Computed values

We ran evGW0@r2SCAN on Al₂CaSe₄ (I422, #97) and found that its computed bandgap energy is 4.50 eV.

We ran HISS+SOC on ZrHfB₄ (P6/mmm, #191) and found that its computed bandgap energy is 0.00 eV.

We ran HSE06 on a TaRb₃Se₂Po₂(110) slab (Fmm2, #42) (17.0 Å thick film) and found that its computed bandgap energy is 2.23 eV.

We ran PBEsol on Al₂Ni (C2/m, #12) and found that its computed bandgap energy is 0.00 eV.

We ran HSE06 on a (10-10) film of Ca3RhIn3Ge2 (about 13 Å thick (on the ordered crystal's own axes), with Ba for the outermost Ca) and found that its computed bandgap energy is 0.00 eV.

When an AuLaN(100) slab (P4/nmm, #129) (7.3 Å thick film) is calculated with HSE06, the computed bandgap energy is 0.00 eV.

We ran PBEsol on a Cu₂SiS₃(110) slab (Cmc2₁, #36) (10.9 Å thick film) and found that its computed bandgap energy is 1.04 eV. In experiments on bulk Cu2SiS3 (phase not stated), the band gap is 2.56 eV.

We ran HSE06 on a RhLaBa₂(100) slab (P4/nmm, #129) (12.3 Å thick film) and found that its computed bandgap energy is 0.00 eV.

We ran OFR2 on Cu3Ru3NbIr (P3m1) and found that its computed bandgap energy is 0.00 eV.

We ran PBEsol+DMFT on FeRhCo2 (I-4m2) and found that its computed bandgap energy is 0.00 eV.

When TiZrHf₂Se₈ (C2/m, #12) is calculated with rev-vdW-DF2, the computed bandgap energy is 0.00 eV.

We ran HSE12 on hafnium(IV) oxide (HfO₂) (Pmn2₁, #31) and found that its computed bandgap energy is 5.93 eV. Experiment gives HfO2 (phase not stated) a band gap of 5.6 eV (approximate, gate dielectric).